Q: What does r²SCAN give for an O atom (bonded to 2 Ga and 1 Zn; 3.10 Å from the defect) at interstitial H (charge -1; as a hydroxyl; nearest metals Ga at 2.5 Å, Ga at 2.7 Å, In at 2.8 Å, Ga at 3.2 Å and Zn at 3.2 Å) in amorphous InGaZnO₄ (a-InGaZnO₄) (remark: not checked against measurements; a learned potential made the glass; it may ionize in a larger cell; metals trap two of the electrons, and in HSE06 such forms are almost never as stable as charge +1; includes a lasting rearrangement of the glass; without the cell's charged background, about 0.2 eV higher per unit of positive charge; with the core hole its sign may differ)?
A: The O 1s XPS binding energy shift (initial-state approximation) referenced to the mean of all O sites in the defect-free film is 0.26 eV and the initial-state O 1s core-level shift (CLS) from the same atom's binding energy in the pristine structure is -0.05 eV.

Task: estimate the rev-vdW-DF2//r2SCAN+rVV10 result for MoOCl4 adsorbed on a full inhibitor layer of butylphosphonic acid (bound by BuPO3H2 → PC4H10O3* + ½ H2; 5.4 per nm²), less one molecule per cell, on bare W(110) (1.48 nm² cell) (remark: not checked against measurements; the adsorbed precursor is ionized, so this holds only at about one per cell; the reference layer relaxed to a lower form).
Answer: adsorption energy of the intact molecule, negative when bound -2.38 eV

Q: What does r2SCAN+rVV10 give for a 5-layer stack of MoS2 in AbA BaB AcA CaC AcA stacking (sites labeled bottom to top, uppercase for anions and lowercase for cations)?
A: The interlayer spacing between layers 1 and 2 from the bottom (nearest atomic planes) is 3.117 angstrom, the interlayer spacing between layers 2 and 3 from the bottom (nearest atomic planes) is 3.088 angstrom, the interlayer spacing between layers 3 and 4 from the bottom (nearest atomic planes) is 3.107 angstrom and the interlayer spacing between layers 4 and 5 from the bottom (nearest atomic planes) is 3.116 angstrom.

Task: estimate the transition-state theory on HSE06-D3(BJ)//r2SCAN+rVV10 result for the etch step (*Si)(*SiH)SiF2 + HF(g) + NH3(g) → (*SiH)SiF3 + *SiH + NH3(g) (HF breaking the Si-Si back bond, with NH3 as the proton's relay; once the site has reacted with 1 HF) on Si(110) surface with each topmost Si atom bonded to one H atom (A_cell = 1.25 nm²) (remark: r2SCAN+rVV10 missed its lab check on barriers).
Answer: log10 of the rate constant of crossing the barrier in s⁻¹ (from an intermediate, 25 °C) 10.3, log10 of the rate constant of crossing the barrier in s⁻¹ (from an intermediate, 250 °C) 11.3 and log10 of the rate constant of crossing the barrier in s⁻¹ (from an intermediate, 600 °C) 11.8

Task: estimate the rev-vdW-DF2//r2SCAN+rVV10 result for the etch reaction YF3(s) + Hhfac(g) → YF2(hfac)(g) + HF(g) of YF₃ (bulk) (space group Pnma) (remark: only r2SCAN+rVV10 has a lab check's verdict).
Answer: net reaction energy per atom removed 3.39 eV

Q: What does r2SCAN-D4//PBE0-D3(BJ) give for the gas-phase reaction SiBr4 + HF → SiFBr3 + HBr (remark: not checked against measurements; the barrier from the reactants' complex may be much higher)?
A: The one-step activation enthalpy at 298 K relative to the separated reactants is 111.8 kJ mol⁻¹.

Task: estimate the LDA on PBEsol geometries result for randomly placed C vacancies in TaC (space group Fm-3m) (2.9 per 100 lattice sites, or 6% of the C sites).
Answer: g(EF), electronic density of states per atom at the Fermi level 0.31 states/(eV atom)

Task: estimate the r2SCAN on r2SCAN+rVV10 geometries result for a free-standing α-Al₂O₃(112̄0) thin film (corundum, R3̄c, 6 cation layers) (indices for (a, b, c) = (4.8, 4.8, 13.0) Å, 2 HCl(ads) per 36 Å² on each side) (remark: not checked against measurements; sensitive to the arrangement of H).
Answer: abs. face-to-face vacuum-level offset 0.01 eV

Task: estimate the HSE06 (partly with r2SCAN force constants) + T-matrix and Boltzmann transport result for N on O's site in wurtzite BeO (space group P63mc) (charge -1, no free-carrier scattering, averaged over directions) (remark: the same calculation in r2SCAN missed its lab check on dopants that give free carriers; the defect's scattering is probably a little low; the change in the bonds probably reaches beyond the atoms calculated).
Answer: defect density threshold for 10% suppression of κph at T = 300 K 6e+19 per cm³

Q: What does PBE0-D3(BJ)//ωB97X-D3(BJ) give for the EI fragmentation GeH₂(GeH₃) + e⁻ → [GeH₃]⁺ + GeH₂ + 2e⁻ (gas phase) (remark: not checked against measurements)?
A: The thermodynamic energy threshold E_thr at 0 K is 10.03 eV.

Q: What does rev-vdW-DF2 give for Si2Cl6 adsorbed on Si-terminated TaSi2(10-12) (remark: this method missed its lab check)?
A: The adsorption energy E_ads (negative = bound) is -0.52 eV and the formation energy w.r.t. HCl(g) + SiH₄(g) + H₂(g) is -5.27 eV.

Task: estimate the ωB97X-D3(BJ) result for gaseous Rh(CH3O)(PF3)2.
Answer: molecular dipole moment 2.08 D

Q: What does r2SCAN-D4//PBE0-D3(BJ) give for the gas-phase reaction Hf(iBu)(NMe2)3 → Hf(NMe2)3 + iBu (remark: not checked against measurements)?
A: The bond dissociation energy at 298 K (as an enthalpy) is 290.5 kJ mol⁻¹.

Task: estimate the optB88-vdW//r2SCAN+rVV10 result for an inhibitor layer of iodoethane (bound by EtI → C2H5* + I*) on clean (111) facet of Cu (in-plane cell area 1.48 nm²) (remark: r2SCAN+rVV10 missed its lab check on layers' densities and losses).
Answer: incremental reaction energy per molecule from 0 to 0.7 molecules per nm² -1.25 eV, incremental reaction energy per molecule from 0.7 to 1.3 molecules per nm² -1.33 eV, incremental reaction energy per molecule from 1.3 to 2 molecules per nm² -1.46 eV, incremental reaction energy per molecule from 2 to 2.7 molecules per nm² -1.47 eV and incremental reaction energy per molecule from 2.7 to 3.4 molecules per nm² -0.24 eV

Task: estimate the LC-ωPBE-D3(BJ)/SMD//B3LYP-D4 with no outer waters result for the aqueous conversion of [Zn(C2H7O7P2)(H2O)4]⁺ (octahedral, singlet, ligand bound by 2 phosphoryl O, protonated at alcohol O and phosphoryl O ×3) to [Zn(C2H7O7P2)(H2O)5]⁺ (octahedral, singlet, ligand bound by 1 phosphoryl O, protonated at alcohol O and phosphoryl O ×3) (balanced by liquid water; ligand, in any protonation state: 1-hydroxyethane-1,1-diphosphonate) (remark: not checked against measurements).
Answer: standard free energy change ΔG° at 25 °C 5.1 kJ mol⁻¹

Q: What does RPBE-D3//r2SCAN+rVV10 give for SiMe3(NMe2) adsorbed on AlN(0001), with NH2 on three in four of the top Al atoms and NH3 on the rest (molecularly adsorbed at 1.00 per nm²) (remark: not checked against measurements; the slab has an unscreened polarization field)?
A: The adsorption energy (negative if bound) is -0.63 eV.